{"formula": "Al substituting for Si at the coincidence interface of B20 CoSi(001) with O-terminated α-quartz SiO2(0001)", "case": "one solute atom per 1.54 nm², matched at 8:7 surface cells, rotated by 0°, SiO2 strained by 2.9% and 1.8%", "xc": "PBEsol", "remark": "not checked against measurements; an idealized interface, with no sites tried inside the SiO2; the partner has distorted; the host has moments that may be an artifact; the interface was relaxed in a higher electronic state", "solute segregation energy to the energetically preferred site from a substitutional site in bulk CoSi (negative if bound) [eV]": -0.97}